DFT results

[r²SCAN] AlCu5Pt4 [P-1]: mean atomic volume = 13.2 A^3/atom
[PBEsol] Ir2Mo [I41/amd], (001) face, 5.8 Å slab: D(E) averaged from about 0.2 eV below to about 0.2 eV above EF = 1.387 states/eV per atom
[HSE06] Nb5Ge [Cmmm], (010) surface, 20.3 Å film: work function Φ = 4.97 eV
[SevenNet-l3i5+D3(BJ) (machine-learned potential)] SbTe [P-3m1], Mo substituting for Sb (site 1 of 3), 1 in 18: substitution energy = 0.31 eV
[PBEsol] Ru2LaGeP [I4mm], (100) face, 4.1 Å slab (remark: doubtful): D(E) averaged from about 0.2 eV below to about 0.2 eV above EF = 0.907 states/eV per atom
[PBEsol] AlAuS2 [P42/m], (101) face, 8.3 Å slab: conduction band minimum below the vacuum level = 4.06 eV
[HSE06] Ta3CN2 [P-6m2], H substituting for N (site 1 of 2), 1 in 16: D(E) averaged from about 0.4 eV below to about 0.4 eV above EF = 0.235 states/eV per atom
[HISS+SOC] Ca2CdSb2 [Pnma], (010) surface, 4.6 Å film: ionization potential (IP) = 4.43 eV
[SevenNet-l3i5 (machine-learned potential)] Pd4Pt3Hf [Immm]: lowest ω_opt(Γ) (< 0 if imaginary) = 79.94 cm-1
[PBEsol] FeAu4, (101) film, about 8 Å thick ({551} on the underlying cubic axes), with Cu for the outermost Au: D(E) averaged from about 0.2 eV below to about 0.2 eV above EF = 0.654 states/eV per atom, degree of spin polarisation around EF = -44.82 %, highest spin moment of any atom = 2.990 μ_B
[rVV10] akimotoite (MgSiO3) [R-3], In substituting for Si, 1 in 8: cell spin magnetic moment = 0.999 μ_B, highest spin moment of any atom = 0.086 μ_B
[LDA] PtRh2Nb [P4/mmm], neutral antisite rhodium on the niobium sublattice, 32-atom supercell, referenced to the pure elements (remark: doubtful: it includes the strain energy of another functional's geometry): energy of formation = 3.09 eV